Calculated properties

tetragonal BaCaNb2O6 (space group P4/mmm) was studied in revTPSS (remark: doubtful), where its density of states within about 0.2 eV of the Fermi level equals 0.245 states/eV per atom. Within DFT-PBEsol, Co3Fe (space group Pm-3m) is found to have a density of states within about 0.2 eV of the Fermi level of 1.075 states/eV per atom, a mean Fermi velocity of 3.299 10⁵ m/s, a spin polarisation near the Fermi level of -63.66 % and a largest spin moment on one atom of 2.620 μB. GaBC (space group P-6m2) was studied in DFT-PBE, where its density of states within about 0.2 eV of the Fermi level equals 0.267 states/eV per atom and its mean Fermi velocity equals 7.451 10⁵ m/s. Within DFT-PBEsol, orthorhombic Zr3AlN (space group Cmcm) (-1.5% (001) biaxial strain, out-of-plane dimension fixed) is found to have a density of states within about 0.2 eV of the Fermi level of 0.615 states/eV per atom. Within DFT (LDA), orthorhombic Mn3CuZn4 (space group Cmmm) is found to have a density of states within about 0.2 eV of the Fermi level of 0.726 states/eV per atom, a spin polarisation near the Fermi level of -41.21 % and a largest spin moment on one atom of 2.635 μB. rhombohedral Os2CdZn4Ga (space group R-3m) was studied in DFT (LDA), where its density of states within about 0.2 eV of the Fermi level equals 0.355 states/eV per atom. Experiment gives Pd3Fe (Pm-3m) an ordered moment of 2.7 μB (Cu3Au type, for Fe). L12 Pd3Fe was studied in DFT-r2SCAN, where its density of states within about 0.2 eV of the Fermi level equals 0.617 states/eV per atom, its mean Fermi velocity equals 3.882 10⁵ m/s, its spin polarisation near the Fermi level equals -48.91 % and its largest spin moment on one atom equals 3.506 μB. Within DFT-r2SCAN, monoclinic PdNiGeSi (space group Pm) (biaxially strained by +1.5% in the (001) plane) is found to have a density of states within about 0.2 eV of the Fermi level of 0.238 states/eV per atom. NaCl-type lanthanum monoselenide was studied in DFT-PBE, where its density of states within about 0.2 eV of the Fermi level equals 0.531 states/eV per atom, its mean Fermi velocity equals 8.127 10⁵ m/s, its shear modulus (Hill average) equals 28.56 GPa, its Young's modulus (Hill average) equals 75.50 GPa, its elastic constant C11 equals 171.4 GPa and its elastic constant C12 equals 20.05 GPa. rhombohedral Hf4TiCN4 (space group R3m) (-4.5% (10-10) biaxial strain, out-of-plane dimension fixed) was studied in DFT-PBE, where its density of states within about 0.2 eV of the Fermi level equals 0.259 states/eV per atom, its energy relative to the unstrained cell equals 102.2 meV/atom and its mean in-plane stress, positive in tension equals -35.29 GPa. tetragonal copper(II) sulphide (space group P42/mmc) was studied in PBE+U, where its density of states within about 0.2 eV of the Fermi level equals 0.371 states/eV per atom and its mean Fermi velocity equals 6.835 10⁵ m/s. Within DFT-PBE, cubic RuPb2TaO6 (space group Fm-3m) (biaxially strained by -3% in the (111) plane) is found to have a density of states within about 0.2 eV of the Fermi level of 0.329 states/eV per atom, a spin polarisation near the Fermi level of -80.06 %, a largest spin moment on one atom of 0.755 μB, an energy relative to the unstrained cell of 16.51 meV/atom and a mean in-plane stress, positive in tension of -6.856 GPa. Within optB88-vdW, monoclinic tantalum hemihydride (space group C2/m) is found to have a density of states within about 0.2 eV of the Fermi level of 0.535 states/eV per atom and a mean Fermi velocity of 5.333 10⁵ m/s. monoclinic GeSi3C4 (space group Cm) (biaxially strained by +2% in the (001) plane) was studied in DFT-PBE, where its density of states within about 0.2 eV of the Fermi level equals 0.155 states/eV per atom, its energy relative to the unstrained cell equals 9.027 meV/atom and its mean in-plane stress, positive in tension equals 6.193 GPa. Measurements on Cu (Fm-3m) find a shear modulus of 48 GPa (fcc), a Young's modulus of 120 GPa (293 K, soft), a C11 of 168.4 GPa (single crystal, 300 K, adiabatic) and a C12 of 122.1 GPa (single crystal, 298 K). cubic copper (space group Fm-3m) was studied in RPBE, where its density of states within about 0.2 eV of the Fermi level equals 0.313 states/eV per atom, its mean Fermi velocity equals 10.70 10⁵ m/s, its shear modulus (Hill average) equals 47.26 GPa, its Young's modulus (Hill average) equals 126.0 GPa, its elastic constant C11 equals 158.2 GPa and its elastic constant C12 equals 108.9 GPa. Within DFT-r2SCAN, tetragonal FeCo2CSn (space group P4/mmm) (biaxially strained by +1.5% in the (001) plane) is found to have a density of states within about 0.2 eV of the Fermi level of 0.370 states/eV per atom, a spin polarisation near the Fermi level of -27.10 % and a largest spin moment on one atom of 2.231 μB.